Computed values

We ran HSE06 with spin–orbit coupling on Cd$_{0.1875}$Zn$_{0.8125}$Se/Ge on a (110) Ge substrate and found that its valence-band edge of Cd0.1875Zn0.8125Se above that of Ge is -1.432 eV, its computed band gap of Cd0.1875Zn0.8125Se is 2.072 eV and its computed band gap of Ge is 0.716 eV.
When Hf$_5$Si$_3$ on Si(001), with interfacial W is calculated with r2SCAN with HSE06 band edges (remark: this method failed its lab check), the E$_c$ − E$_F$ at the interface is 0.27 eV and the E$_F$ − E$_v$ at the interface is 0.84 eV.